DFT results

trigonal TiAuB (titanium gold boride) (P3̄m1, #164) by mBEEF → volume 13 Å³ per atom
rhombohedral Sr₂RhGa intermetallic (R3m, #160) by r2SCAN+SOC → density of states within about 0.2 eV of the Fermi level 0.676 states/eV per atom
tetragonal Li₂IBr (I4̄2d, #122) by vdW-DF-cx → elastic constant C33 20.93 GPa, elastic constant C44 7.01 GPa, highest zone-centre vibration of the computed cell 378.2 cm⁻¹, Poisson's ratio (Hill average) 0.375, longitudinal speed of sound in a polycrystal 2.737 km/s, transverse speed of sound in a polycrystal 1.224 km/s
tetragonal Y₂SiMoO₈ (I4̄, #82) by GGA-PBEsol → static dielectric constant 17